Calculated properties

According to LAK, a neutral Sn vacancy (next to 4 Se and 2 Te) in PbSnSeTe (Pmm2) (32-atom cell, from the pure elements) (remark: doubtful: it includes the strain energy of another functional's geometry) has a defect formation enthalpy ΔHf of 0.57 eV.
At the r2SCAN+D4 level, a V_Ga (q = 0) center (site 4 of 6) in AlGa3N3P (P3m1) (48-atom cell, from the pure elements) shows a defect formation enthalpy ΔHf of 6.02 eV.